First-principles data

Pb6SSe2Te3 in C2, (100) in-plane biaxial strain of +2.4%, no out-of-plane cell relaxation
functional: PBE
conduction-band effective mass: 0.17 m_0

W2MoTe2SSe3, nanosheet, biaxial in-plane strain ε = +1.5%
functional: PBEsol
conduction-band effective mass: 0.39 m_0

niobia in Pmmn, (010) in-plane biaxial strain of +2.25%, no out-of-plane cell relaxation
functional: r²SCAN
conduction-band effective mass: 0.80 m_0
observed: unstrained Nb2O5 (phase not stated): electron mass = 3 m_e (density-of-states)

GeZn2O3 in P3m1
functional: optB86b-vdW
conduction-band effective mass: 0.82 m_0

spinel Lu2CdS4
functional: PBE+D3(BJ)
conduction-band effective mass: 0.22 m_0

monoclinic hafnium dioxide, (010) in-plane biaxial strain of -4.5%, no out-of-plane cell relaxation
functional: WC
conduction-band effective mass: 1.18 m_0

Hf2ZrGeO8 in Amm2
functional: PBE
conduction-band effective mass: 0.74 m_0

ordered Na0.5Li0.5SbF6 in R-3m
functional: PBEsol
conduction-band effective mass: 0.95 m_0

YScInN3 in Imm2
functional: r²SCAN+rVV10
conduction-band effective mass: 0.42 m_0

BiSb5Se9, nanosheet
functional: LAK
conduction-band effective mass: 0.15 m_0

double perovskite cesium silver indium bromide in Fm-3m
functional: r²SCAN+D3(BJ)+SOC
conduction-band effective mass: 0.21 m_0

Cu2PbO2 in C2/c
functional: r²SCAN
conduction-band effective mass: 0.41 m_0

Ge5Si in Imm2, -0.5% (001) biaxial strain
functional: PBEsol
remark: doubtful: the gap is so narrow that the bands may be inverted
conduction-band effective mass: 0.12 m_0

BaSrTiSnO6 in F-43m
functional: PBEsol
remark: doubtful
conduction-band effective mass: 3.04 m_0

Sr2HfTiO6 in Amm2
functional: WC
remark: doubtful
conduction-band effective mass: 1.64 m_0

ordered W0.5Mo0.5Se1.75Te0.25 in P3m1, +1% (0001) biaxial strain
functional: PBE+D3(BJ)
conduction-band effective mass: 0.56 m_0

ordered Hf0.5Ti0.5O2 in C2/m, +4.5% (001) biaxial strain
functional: PBEsol
conduction-band effective mass: 2.73 m_0

magnesium sulphide in P63mc, -1.5% uniaxial strain parallel to [1-100]
functional: PBE
conduction-band effective mass: 0.26 m_0

Ba2SrZr3O9 in Cmmm
functional: PBE
conduction-band effective mass: 0.48 m_0

ordered Ge1.5Si1.5N4 in Cc
functional: r²SCAN
conduction-band effective mass: 0.38 m_0

ordered Hf0.25Ti0.75O2 in Immm, +2.25% (001) biaxial strain
functional: PBEsol
remark: doubtful
conduction-band effective mass: 1.04 m_0

titania in P6422
functional: PBEsol
conduction-band effective mass: 1.15 m_0
observed: TiO2 (anatase, I41/amd): electron mass = 1 m_e (approximate)

ordered W0.25Mo0.75S0.75Te1.25 in Pm
functional: r²SCAN
remark: doubtful
conduction-band effective mass: 0.62 m_0

Bi2PbZrO6 in Pmm2
functional: SCAN
conduction-band effective mass: 0.58 m_0